Calculated properties

* Ca6MgGa (space group I4/mmm): BEEF-vdW density of states within about 0.4 eV of the Fermi level 0.897 states/eV per atom
* ordered GaP0.5As0.5 (space group P4/mmm): GGA-PBEsol density of states within about 0.4 eV of the Fermi level 0.488 states/eV per atom, shear modulus (Hill average) 28.81 GPa, Young's modulus (Hill average) 78.10 GPa, elastic constant C11 124.5 GPa, elastic constant C12 87.63 GPa, elastic constant C13 53.89 GPa
* La3Zn2Ga (space group Cmmm), neutral La on the Zn site, 24 atoms/cell: GGA-PBEsol density of states within about 0.4 eV of the Fermi level 0.934 states/eV per atom
* TaSnSSe3 (space group P3m1), Bi substituting for S, 1-in-4 replacement: r2SCAN+D3(BJ) density of states within about 0.4 eV of the Fermi level 0.303 states/eV per atom
* IrCo2Ni2Al5 (space group P4mm), neutral Ni vacancy defect (next to 8 Al, 2 Co and 4 Ni), 40 atoms/cell: r²SCAN density of states within about 0.4 eV of the Fermi level 0.339 states/eV per atom, spin polarisation near the Fermi level 14.67 %, net spin moment of the cell 5.374 μB, largest spin moment on one atom 0.841 μB
* B1 scandium monoselenide, Lu substituting for Sc, 1-in-16 replacement: rev-vdW-DF2 density of states within about 0.4 eV of the Fermi level 0.644 states/eV per atom
* Ba2Mg3Ag (space group R-3m): r²SCAN density of states within about 0.4 eV of the Fermi level 0.823 states/eV per atom
* Nb3Cr3C (space group Fd-3m), Mo substituting for Nb, 1-in-12 replacement: HSE06 density of states within about 0.4 eV of the Fermi level 0.480 states/eV per atom
* Ca2Zn7Al (space group P-4m2), Ta substituting for Ca, 1-in-8 replacement: HISS density of states within about 0.4 eV of the Fermi level 0.349 states/eV per atom
* Sc2InHf2N5 (space group C2/m), neutral O interstitial, 30-atom cell: mTASK density of states within about 0.4 eV of the Fermi level 0.175 states/eV per atom
* TiIrGe (space group Pnma): HISS density of states within about 0.4 eV of the Fermi level 0.508 states/eV per atom
* Y8CP3Se3 (space group R-3m), neutral He interstitial defect, 30 atoms/cell: HSE06 density of states within about 0.4 eV of the Fermi level 0.377 states/eV per atom